Calculated properties

Q: What does LDA give for InAl$_3$P$_2$SbAs (No. 8)?
A: The volume is 23.6 Å³ per atom.

Q: What does MS1 give for N$_{\mathrm{P}}$ (site 1 of 2) in Sc$_4$P$_3$Te (No. 194) (1 of 18 replaced)?
A: The density of states within about 0.4 eV of the Fermi level is 0.258 states/eV per atom.

Task: estimate the r²SCAN result for SnSi$_3$C (No. 8).
Answer: lattice constant a 13.08 Å, lattice constant b 3.229 Å, lattice constant c 9.804 Å, density 4.046 g/cm³, mean distance to the nearest neighbour 2.114 Å and β of the conventional cell 121.5 °

Task: estimate the HSE result for a (110)-oriented slab of Y$_8$RuCu$_2$ (thickness: approx. 10 Å, indexing: ordered cell, substitution: Lu for outermost Y) (remark: doubtful).
Answer: work function 2.93 eV